Calculated properties

[DFT-r2SCAN] Ti substituting for Ru at the Σ3 (111)[1-10] symmetric tilt grain boundary in CsCl-type RuAl, substituting for Ru 1.2 Å from the boundary plane, one solute atom per 0.62 nm² (remark: not checked against measurements): segregation energy relative to a substitutional site in bulk RuAl (negative = favorable segregation) = -0.67 eV